DFT results

crystal	case	theory	remark	transition-state energy relative to the separated reactants [eV]	barrier height measured from the adsorbed state [eV]
methylated a-SiO2 (SiOCH model) with 2.8 Si-CH3 and 1.4 OH per nm²	reaction [C7H5O2]* + Ru(tmm)(CO)3 → [C7H5O2]Ru(tmm)(CO)2* + CO (Ru(tmm)(CO)3 = tricarbonyl(trimethylenemethane)ruthenium) at a full inhibitor layer of benzoic acid (bound by PhCOOH + OH* → C7H5O2* + H2O; 0.7 per nm²), 1.45 nm² cell	ωB97M-V//r2SCAN+rVV10	not checked against measurements; an unconfirmed saddle; one patch of a glass that a learned potential made; the slab may have a lower form	1.15	1.81